Computed values

Crystal; Space group; System; Functional; Remark; Result; experiment
ordered CaSn₀.₅Ge₀.₅ (010) surface; Amm2, orthorhombic; thickness t = 7.0 Å; GGA-PBEsol; -; density of states within about 0.2 eV of the Fermi level 0.512 states/eV per atom; -
ReSnS₄; P6̄m2, hexagonal; neutral S-site vacancy (V_S) (next to 3 Sn), 24-atom cell, μi = μi(pure element); PBE+D3(BJ); -; defect formation energy 1.39 eV; -
ordered Mg₀.₂₅Zn₀.₇₅O (010) surface; Cm, monoclinic; thickness t = 4.9 Å; PET-OMAD-S+D3(BJ) (machine-learned potential); -; surface energy 1.50 J/m²; -
MoZrSe₄; P6̄m2, hexagonal; Te atom occupying a Se lattice site (Te_Se) (next to 3 Zr), substituted fraction x = 1/16; r2SCAN+rVV10; -; "lattice constant a 3.509 Å; lattice constant c 13.15 Å; mean distance from the doped site to its 3 nearest neighbours 2.872 Å; change in volume per atom 1.675 %"; -
FeB-type TiSi; Pnma, orthorhombic; -; RPBE; -; density of states within about 0.4 eV of the Fermi level 0.422 states/eV per atom; -
B4 MgS; -; As atom occupying a S lattice site (As_S), doped with 4.17% arsenic; SCAN; -; "net spin moment of the cell 1 μB; largest spin moment on one atom 0.326 μB"; -
AlGaO₃; R3̄, rhombohedral; -; GGA-PBEsol; -; "mean electronic relative permittivity 3.771; long-wavelength refractive index (mean over directions) 1.942; birefringence (extraordinary less ordinary index) -0.013"; -
Ta (110) surface; Im3̄m, cubic; thickness t = 14.1 Å; EAM (force field); -; surface energy 1.97 J/m²; Ta (Im-3m): mean surface energy 2.5 J/m² (at the melting point)
Zn3Si2GeS9; -; sheet; GGA-PBEsol; -; "mean distance to the nearest neighbour 2.302 Å; height between the outermost atoms 5.978 Å; lattice constant a 6.013 Å; mean distance from Si to its 6 nearest neighbours 2.334 Å; mean distance from Ge to its 6 nearest neighbours 2.517 Å"; -
YCrO3; Pnma; (100) surface, 8.4 Å film; r²SCAN; "not the ground state; doubtful: it includes the strain energy of another functional's geometry"; surface energy 1.74 J/m²; -
GaCsTe₂; C2/c, monoclinic; neutral interstitial Li atom (Liᵢ), 32-atom cell, μi = μi(pure element); RPBE; doubtful: it includes the strain energy of another functional's geometry; defect formation energy 0.39 eV; -
MoW₂Si₆ (001) surface; C222, orthorhombic; thickness t = 19.8 Å; r²SCAN; -; "mean distance to the nearest neighbour 2.519 Å; distance between the film's outermost nuclei 17.71 Å; shortest distance between two atoms 2.434 Å"; -
Ge₂CO₂; I4̄m2, tetragonal; atomically thin sheet, thickness of 2 layers; HSE06@PBE; -; calculated smallest direct gap 2.905 eV; -
IrRuSi₄; P4/mmm, tetragonal; Fe atom occupying a Ru lattice site (Fe_Ru), substituted fraction x = 1/4; GGA-PBE; -; density of states within about 0.4 eV of the Fermi level 0.541 states/eV per atom; -
CoIrGeSi (100) surface; P2₁, monoclinic; thickness t = 9.3 Å; LDA; -; density of states within about 0.2 eV of the Fermi level 0.844 states/eV per atom; -
WRuO₅; Pm, monoclinic; -; GGA-PBE; -; density of states within about 0.4 eV of the Fermi level 0.274 states/eV per atom; -